First-principles data

| Formula | Symmetry | Case | Method | Remark | Result |
|---|---|---|---|---|---|
| Ca atom inserted into amorphous SiO2 | - | in charge state +2, mean value across supercells | DFT (r2SCAN) | a learned potential made the glass | Bader charge of Ca (at the transition state of migration) 1.74 e; net spin moment (at the transition state of migration) 0 μB; distance from Ca to its nearest atom (at the transition state of migration) 2.37 Å; strain energy of the glass (at the transition state of migration) 1.45 eV |
| copper (Cu) | Fm-3m | substitutional Ca on the Cu site at the (111) extrinsic stacking fault | DFT (r2SCAN) | - | Bader charge of Ca (on the site nearest the fault plane) 1.19 e; distance from Ca to its nearest atom (on the site nearest the fault plane) 2.645 Å; Bader charge of Ca (far from the fault) 1.20 e; distance from Ca to its nearest atom (far from the fault) 2.645 Å; relaxation volume (far from the fault) 14.4 Å³ |
| extra Ca atom in FSG dielectric (SiOF) (7% F) | - | in charge state +2, mean value across supercells | DFT (r2SCAN) | the glass is a bond-switching model | Bader charge of Ca (at the start of migration) 1.73 e; net spin moment (at the start of migration) 0 μB; distance from Ca to its nearest atom (at the start of migration) 2.30 Å; strain energy of the glass (at the start of migration) 1.50 eV |
| Ca interstitial defect in hydrogenated a-C with 36 at.% H | - | q = 0, ensemble mean over amorphous models, lowest-energy site in each | DFT (r2SCAN) | the glass is a bond-switching model; charge or spin leaves the guest in some cells; an electronic state is unsure | Bader charge of Ca 1.40 e; net spin moment 0 μB |
| one Ca atom on a free-standing trigonal-prismatic (1H) MoSe2 monolayer missing one Se atom from its upper face | - | adsorption site on approach from below | r2SCAN+rVV10 | - | Bader charge of Ca 1.48 e; Hirshfeld moment of Ca 0.00 μB; net spin moment 2 μB; shortest Ca-Se distance 2.71 Å; shortest Ca-Mo distance 3.40 Å |
| indium nitride (InN) | P63mc | Ca solute atom at an In lattice site near the I1 SF on (0001), charge state -1 | DFT (r2SCAN) | - | Bader charge of Ca (on the site nearest the fault plane) 1.47 e; distance from Ca to its nearest atom (on the site nearest the fault plane) 2.3 Å; Bader charge of Ca (far from the fault) 1.47 e; distance from Ca to its nearest atom (far from the fault) 2.298 Å |
| an extra Ca atom in organosilicate glass (SiCOH) with one methyl group to each Si | - | charge +1, mean over cells' lowest sites | DFT (r2SCAN) | the glass is a bond-switching model | Bader charge of Ca 1.28 e; net spin moment 1 μB |
| sp²-bonded a-BN with one extra Ca atom | - | in charge state 0, mean value across supercells | DFT (r2SCAN) | the glass is a bond-switching model; the guest binds to a flaw of the glass in some cells | Bader charge of Ca (at the start of migration) 1.57 e; net spin moment (at the start of migration) 0 μB; distance from Ca to its nearest atom (at the start of migration) 2.34 Å; strain energy of the glass (at the start of migration) 1.71 eV |